Formula; Space group; Method; Fraction of hole scattering due to polar phonons in the pure crystal at 600 K [%]; Ratio of the maximum p-type power factor along the best axis to the worst-axis power factor at the same carrier concentration (AMSET, 600 K); Maximum p-type power factor along the best axis at 600 K from AMSET [μW/(cm K²)]; Electrical conductivity σ computed with AMSET for 10¹⁹ cm⁻³ hole doping at 600 K [S/cm]; AMSET carrier mobility at a p-type doping level of 10¹⁹ cm⁻³ and T = 600 K [cm²/(V s)]
Rb4P2Se9; C2/c; AMSET without the carriers' screening of phonons (r2SCAN's bands fitted to HSE06's, with spin-orbit coupling); 97; 2.6; 0.4; 0.00; 0.0
K2PdSe2; Immm; AMSET without the carriers' screening of phonons (r2SCAN's bands fitted to HSE06's, with spin-orbit coupling); 97; 152.1; 15.8; 9; 6
HgCd3Te4; P-43m; AMSET without the carriers' screening of phonons (r2SCAN's bands fitted to HSE06's, with spin-orbit coupling); 94; 1.0; 10.3; 31; 20
orthorhombic InS; -; AMSET without the carriers' screening of phonons (r2SCAN's bands fitted to HSE06's, with spin-orbit coupling); 95; 3.6; 9.6; 34; 21